gamma-InSe, $\mathrm{Ru_{i}}$ defect by r²SCAN+rVV10 with HSE06 band edges (remark: a lower state may be missing; less sure for a partly filled d or f shell) => donor level (1+/0) above E$_v$ 0.14 eV, donor level (1+/0) below E$_c$ 1.02 eV
monoclinic YAl$_3$N$_4$ (No. 8), $\mathrm{Mg_{Y}}$ defect, an ordered alloy by G0W0@r²SCAN + r²SCAN relaxation energies (remark: the host's gap may be too narrow; not converged with the cell's size; not checked against measurements) => donor level (1+/0) above E$_v$ 0.79 eV, acceptor level (0/1-) above E$_v$ 0.95 eV
t-ZrO$_2$, $\mathrm{Mo_{Zr}}$ defect by DD-RSH-CAM (remark: less sure for a partly filled d or f shell; a charge may not be stable) => acceptor level (0/1-) above E$_v$ 5.45 eV, acceptor level (0/1-) below E$_c$ 1.21 eV, double acceptor level (1-/2-) above E$_v$ 5.68 eV, double acceptor level (1-/2-) below E$_c$ 0.99 eV
baddeleyite-type HfO$_2$, ($\mathrm{N_{O}}$–$\mathrm{H_{i}}$) defect complex, on the O site with 4 Hf neighbours at a mean 2.20 Å, net spin 1 μB at charge -1 and 0 μB at charge -2, in a metastable form at charge -1 by HISS (remark: one charge is never the lowest (negative U); the pair isn't bound at some charges; this method missed its lab check) => double acceptor level (1-/2-) above E$_v$ 3.44 eV, double acceptor level (1-/2-) below E$_c$ 3.14 eV
monoclinic InGaZnO$_4$ (No. 10), ($\mathrm{F_{i}}$–$\mathrm{H_{i}}$) defect complex, with its cations ordered, net spin 1 μB at charge +1 and 0 μB at charge 0 by r2SCAN (remark: the same atoms are lower as another defect; one charge would lose its carrier to a band; this method missed its lab check) => donor level (1+/0) above E$_v$ -0.16 eV, donor level (1+/0) below E$_c$ 1.95 eV
Zr_Mo with an adjacent Se vacancy in freestanding single-layer 2H-MoSe$_2$ by dielectric-dependent range-separated hybrid r²SCAN (remark: such values missed their lab check) => donor level (1+/0) above E$_v$ 0.19 eV, donor level (1+/0) below E$_c$ 2.25 eV, ε(+1/0) vs. vacuum -5.80 eV, acceptor level (0/1-) above E$_v$ 1.00 eV, acceptor level (0/1-) below E$_c$ 1.43 eV, ε(0/-1) vs. vacuum -4.98 eV
GaN, $\mathrm{N_{i}}$ defect, net spin 1 μB at charge 0 and 0 μB at charge -1 by HSE06 => acceptor level (0/1-) above E$_v$ 2.60 eV, acceptor level (0/1-) below E$_c$ 0.61 eV
interstitial oxygen in amorphous indium gallium zinc oxide (In:Ga:Zn = 3:2:1), at a site where it rests at charge 0 as a peroxide ion, with O bonded to Ga at 1.97 Å, Ga at 2.02 Å, Zn at 2.15 Å, and O bonded to In at 2.18 Å, Zn at 2.24 Å by HSE06 (remark: a learned potential made the glass; not checked against measurements, and a related check on crystals missed; one site in one model) => transition level (0/2-) above E$_v$ 1.70 eV
monoclinic HfZrO$_4$ (No. 4), $\mathrm{Cr_{Hf}}$ defect, an ordered alloy by r²SCAN with HSE06 band edges (remark: less sure for a partly filled d or f shell; the host's gap may be too narrow; this method missed its lab check) => double acceptor level (1-/2-) above E$_v$ 4.45 eV, double acceptor level (1-/2-) below E$_c$ 1.26 eV
Sn_W with an adjacent Se vacancy in freestanding single-layer 2H-WSe$_2$ by r²SCAN+rVV10 + spin-orbit coupling (remark: such values missed their lab check) => donor level (1+/0) above E$_v$ -0.18 eV, donor level (1+/0) below E$_c$ 1.60 eV, ε(+1/0) vs. vacuum -5.27 eV, acceptor level (0/1-) above E$_v$ 0.63 eV, acceptor level (0/1-) below E$_c$ 0.79 eV, ε(0/-1) vs. vacuum -4.46 eV
sp²-bonded a-BN with one extra Al atom, mean over cells' lowest sites by HSE06 on r²SCAN geometries (remark: not checked against measurements; the glass is a bond-switching model; a charge between them is left out, as it didn't stay on the guest; inside a band) => transition level (3+/1+) above E$_v$ -0.11 eV
adsorbed Ti atom (Ti_ad) on free-standing monolayer 1T-PtSe$_2$ by HSE06 (remark: such values missed their lab check) => double donor level (2+/1+) above E$_v$ -0.18 eV, double donor level (2+/1+) below E$_c$ 2.16 eV, ε(+2/+1) vs. vacuum -6.31 eV